bare Ru(0001) surface, reaction [C6H17N2Si]* + HfCl4 → Cl* + [C6H17N2Si]HfCl3* at a full inhibitor layer of bis(dimethylamino)dimethylsilane (bound by SiMe2(NMe2)2 → SiC6H17N2* + ½ H2; 1.9 per nm²), 1.57 nm² cell by optB88-vdW//r2SCAN+rVV10 (remark: not checked against measurements) → energy change of reaction from isolated reactants to adsorbed products -0.75 eV
MoBr(ad) + H(ad) → Mo(ad) + HBr(ad) on Mo(321) by rev-vdW-DF2 (remark: this method puts whole depositions too far uphill) → ΔEr (each adsorbed species calculated separately) 2.72 eV